Computed values

| Crystal | Case | Theory | Remark | Result |
|---|---|---|---|---|
| a-SiO1.45N0.36–3C-SiC interface | - | dielectric-dependent PBE0 | a learned potential made the glass; this method failed its lab check | calculated Eg (insulator) 7.395 eV |
| Pnma SrZrO3(001) on P-4m2 InGaP2(100) [zincblende (110)] | - | r²SCAN+rVV10 | - | work of separation per unit area 1.28 J m⁻²; shortest distance across the interface 1.89 Å; interface dipole -1.32 eV |
| Sb2AsS2(20-1) covered by TaN(10-10) [P-62m] | - | r²SCAN+rVV10 | - | shortest distance across the interface 2.37 Å; interface dipole -0.69 eV |
| Mg2Sn(110) covered by CaF2(110) | - | r²SCAN+rVV10 | - | work of separation per unit area 0.72 J m⁻²; shortest distance across the interface 2.02 Å; interface dipole -2.97 eV |
| La–Ge(001) interface | - | DFT-r2SCAN | - | interface energy E_int -3.05 J m⁻² |
| TaIr–AlGaAs2(001) interface | - | r²SCAN with HSE06 band edges | this method failed its lab check | n-type SBH 0.68 eV; p-type SBH 1.06 eV |
| P in place of Si at the interface of C49-TiSi2(021) on Si(110) | 0.6×10¹⁴ per cm² | DFT-r2SCAN | an idealized interface; this method failed its lab check | change in electron barrier height upon doping 0.01 eV |
| MgAg(111) covered by Zr5Si3(0001) | - | r²SCAN+rVV10 | - | work of separation per unit area 3.04 J m⁻²; shortest distance across the interface 2.55 Å; contact potential difference Φ(Zr5Si3) − Φ(MgAg) -0.99 eV |
| film of Pb2ZrTiO6(100) [perovskite (110)] on CuGaSe2(110) | - | r²SCAN+rVV10 with HSE06 band edges | - | Ev(Pb2ZrTiO6) - Ev(CuGaSe2) -2.06 eV |
| tetragonal YSi2(001) covered by NdSe(100) | - | r²SCAN+rVV10 | - | work of separation per unit area 1.39 J m⁻²; shortest distance across the interface 2.83 Å; contact potential difference Φ(NdSe) − Φ(YSi2) -1.91 eV |
| Pa-3 CoS2(100) on P-4m2 AlInP2(001) [zincblende (100)] | - | r²SCAN+rVV10 with HSE06 band edges | this method failed a lab check: a barrier's change between two metals on one substrate | n-type SBH 1.42 eV; p-type SBH 0.77 eV |
| ZnSb2O6(100) covered by RuAl(100) | - | r²SCAN+rVV10 | - | shortest distance across the interface 1.86 Å; interface dipole -1.73 eV |
| Sn(100) on top of KCl(001) | - | r²SCAN+rVV10 with HSE06 band edges | - | n-type SBH 3.21 eV |
| La2Sb–Cd2SeTe(110) interface | - | r²SCAN with HSE06 band edges | this method failed its lab check | n-type SBH -0.37 eV; p-type SBH 1.47 eV |
| film of largely disordered Ni3Zr on a-HfO2 | - | r²SCAN with HSE06 band edges | a learned potential made the glass; doubtful | p-type SBH 4.142 eV |
| CdS1−xTex (x = 0.1875)/AlAs1−xSbx (x = 0.375) interface, pseudomorphic on InP(110) | - | HSE06 with spin–orbit coupling | this method failed a lab check: barrier for electrons | Ec(AlAs0.625Sb0.375) - Ec(CdS0.8125Te0.1875) 0.943 eV |
| hexagonal CuI(10-10) covered by NdS(100) | - | r²SCAN+rVV10 | this method failed a lab check: work of separation | work of separation per unit area 0.57 J m⁻² |
| AgMg(110) on top of diamond-structured C(110) | - | r²SCAN+rVV10 | this method failed its lab check | interface separation energy 2.54 J m⁻²; Wad (capped at 2γ_metal) 2.18 J m⁻²; contact angle 0 degrees |
| film of Bi3Co on a-HfO2 | - | DFT-r2SCAN | a learned potential made the glass; this method failed a lab check: effective work function on HfO₂ | effective work function 4.385 eV |
| MgAu on Si(001) | - | DFT-r2SCAN | - | interface energy E_int 0.89 J m⁻² |
| Ag2O(110) covered by Sc2O3(110) | - | r²SCAN+rVV10 | - | work of separation per unit area 1.43 J m⁻²; shortest distance across the interface 2.05 Å; interface dipole -0.58 eV |
| film of tetragonal GeO2(110) on hexagonal MoS2(0001) | - | r²SCAN+rVV10 with HSE06 band edges | - | Ev(GeO2) - Ev(MoS2) -3.75 eV; Ec(GeO2) - Ec(MoS2) -1.45 eV |
| RbBr(100) covered by hexagonal C(0001) | - | r²SCAN+rVV10 | - | shortest distance across the interface 3.56 Å; interface dipole -0.10 eV |
| InAs1−xPx (x = 0.8125)/In0.875Ga0.125As0.1875P0.8125 interface, pseudomorphic on InP(001) | - | HSE06 with spin–orbit coupling | - | Ec(In0.875Ga0.125As0.1875P0.8125) - Ec(InAs0.1875P0.8125) 0.011 eV; Ev(InAs0.1875P0.8125) - Ev(In0.875Ga0.125As0.1875P0.8125) 0.008 eV; calculated band gap of InAs0.1875P0.8125 1.166 eV; calculated band gap of In0.875Ga0.125As0.1875P0.8125 1.185 eV |
| H_i at the TiN(001)/InP(001) interface | 1.43 × 10¹⁴ atoms per square centimeter | DFT-r2SCAN | the Fermi level reaches a band edge; an idealized interface; this method failed its lab check on Si and Ge | n-type Schottky barrier height 0.38 eV; valence-band Schottky barrier 0.65 eV |
| P213 RhSi(100) on R-3c TeO3(10-11) | - | r²SCAN+rVV10 | - | shortest distance across the interface 1.61 Å; interface dipole -1.45 eV |
| LaZn4–AlGaAs2(110) interface | - | DFT-r2SCAN | - | interface energy E_int -0.23 J m⁻² |
| cubic CdSe(110) covered by PbS(100) | - | r²SCAN+rVV10 | - | work of separation per unit area 0.51 J m⁻²; shortest distance across the interface 2.62 Å; interface dipole -1.12 eV |
| bilayer with GeSe on top of ZrNI | - | HSE06 with r²SCAN's spin-orbit shift | - | calculated band gap of ZrNI 1.168 eV; calculated band gap of GeSe 1.819 eV |
| CaCd2Sb2(0001) covered by TaSi2(0001) | - | r²SCAN+rVV10 | this method failed a lab check: work of separation | work of separation per unit area 1.65 J m⁻² |
| TiN(001) on top of YF3(001) | - | r²SCAN+rVV10 | this method failed a lab check: a work of adhesion's change between two substrates | interface separation energy 1.12 J m⁻²; Wad (capped at 2γ_metal) 1.12 J m⁻²; contact angle 112 degrees |
| interfacial phosphorus impurity on silicon lattice sites, NiSi2(001) on Si(001) | 1.69 × 10¹⁴ atoms per square centimeter | DFT-r2SCAN | the Fermi level reaches a band edge; an idealized interface; this method failed its lab check | n-type Schottky barrier height -0.04 eV; valence-band Schottky barrier 0.82 eV |